La$_3$Ir in Pnma, no. 62, (001) surface plane / r2SCAN / surface energy per unit area: 0.85 J/m²
PrHfSbO$_6$ in P312, no. 149, (11$\bar{2}$2) surface plane / r2SCAN / surface energy per unit area: 1.17 J/m²
Cu2ZnGeTe2S2 in C2, (001) surface / r²SCAN+rVV10 / surface energy per unit area: 0.54 J/m²
ordered HgTe$_{0.5}$S$_{0.5}$ in R3m, no. 160, (01$\bar{1}$8) surface plane / r²SCAN+rVV10 / surface energy per unit area: 0.25 J/m²
CaIrF$_6$ in R$\bar{3}$, no. 148, (11$\bar{2}$6) surface plane / r2SCAN / surface energy per unit area: 0.48 J/m²
GeSi3 in P-4m2, (101) surface / r2SCAN (remark: may be polar) / surface energy per unit area: 1.49 J/m²
Ta3Mo in Immm, (010) surface / r2SCAN / surface energy per unit area: 2.73 J/m²
Sc$_3$ZrO in R3m, no. 160, (01$\bar{1}$2) surface plane / r2SCAN / surface energy per unit area: 1.44 J/m²
HfTa2N in P4/nmm, (111) surface / r2SCAN / surface energy per unit area: 2.43 J/m²
Cd5TeS4 in I-4, (132) surface / r²SCAN+rVV10 / surface energy per unit area: 0.52 J/m²
Zr$_6$Sn$_2$O in P4/mnc, no. 128, (001) surface plane / r2SCAN / surface energy per unit area: 1.46 J/m²
Sn$_6$SiO$_8$ in F$\bar{4}$3m, no. 216, (210) surface plane / r2SCAN / surface energy per unit area: 0.50 J/m²
Sm$_2$MgPtO$_6$ in P2$_1$/c, no. 14, (10$\bar{1}$) surface plane / r2SCAN / surface energy per unit area: 1.80 J/m²
kyawthuite (BiSbO$_4$), (111) surface plane / r2SCAN / surface energy per unit area: 0.93 J/m²
Ca$_3$Bi$_2$O in Cmcm, no. 63, (130) surface plane / r²SCAN+rVV10 / surface energy per unit area: 0.70 J/m²
KLiP2O6 in C2/c, (001) surface / r2SCAN / surface energy per unit area: 0.36 J/m²
SmNi2Sb2 in P4/nmm, (100) surface, no spin / r²SCAN+rVV10 / surface energy per unit area: 1.04 J/m²
Tb2MgNi2 in P4/mbm, (211) surface, no spin / r²SCAN+rVV10 / surface energy per unit area: 1.38 J/m²
Ga$_8$BiAs$_7$ in F$\bar{4}$3m, no. 216, (311) surface plane / r2SCAN / surface energy per unit area: 0.74 J/m²
SrLa$_4$Al$_4$TiO$_{15}$ in Pmma, no. 51, (001) surface plane / r2SCAN (remark: may be polar) / surface energy per unit area: 4.38 J/m²
ordered PbSe$_{0.5}$S$_{0.5}$ in R$\bar{3}$m, no. 166, (21$\bar{3}$4) surface plane / r²SCAN+rVV10 / surface energy per unit area: 0.43 J/m²
Y2Zr3Si4 in P41212, (001) surface / r2SCAN / surface energy per unit area: 1.73 J/m²
ordered CdSn$_{0.5}$Si$_{0.5}$As$_2$ in I$\bar{4}$, no. 82, (211) surface plane / r²SCAN+rVV10 / surface energy per unit area: 0.79 J/m²
Mn$_8$Rh in I4/mmm, no. 139, (110) surface plane / r2SCAN / surface energy per unit area: 1.93 J/m²
Ba$_2$La$_2$O$_5$ in Cmce, no. 64, (100) surface plane / r2SCAN / surface energy per unit area: 0.68 J/m²
BiMoO$_4$ in Cmcm, no. 63, (021) surface plane / r2SCAN / surface energy per unit area: 0.90 J/m²
Nd2Rh2Pd4B in P4/mmm, (113) surface / r2SCAN / surface energy per unit area: 1.72 J/m²
Bi8Te3 in R-3m, (01-18) surface / r²SCAN+rVV10 / surface energy per unit area: 0.48 J/m²
Sc$_2$SbS in Pnma, no. 62, (102) surface plane / r2SCAN / surface energy per unit area: 0.95 J/m²
ThRhSn in P$\bar{6}$2m, no. 189, (11$\bar{2}$1) surface plane / r2SCAN / surface energy per unit area: 1.20 J/m²
Y$_2$Zr$_2$N$_3$ in R$\bar{3}$m, no. 166, (01$\bar{1}$5) surface plane / PBEsol / surface energy per unit area: 1.28 J/m²
Rh2Pt5 in C2/m, (310) surface / r2SCAN / surface energy per unit area: 2.15 J/m²